DFT results

compound & case & functional & remark & ground-state q$_{Bader}$(Co) [e] & QTAIM charge of Co in the presence of the core hole, including the hole's charge [e] & m$_{spin}$ at the Co site (ground state) [μB] & Co atomic spin moment (core-hole state) [μB] \\
\hline
pristine Co(0001) & surface Co atom (bonded to 9 Co, and to 2 C of the adsorbate; 0.2 Å above the adsorbate-free surface's top heavy atom; one of 2 alike) beside intact adsorbed RuCp2, θ = 1.19 nm⁻² & r2SCAN on r2SCAN+rVV10 geometries & partly dissociated, with a bond stretched by over 18%; at best metastable, as a reacted form is lower & 0.12 & 0.01 & 1.62 & 0.37 \\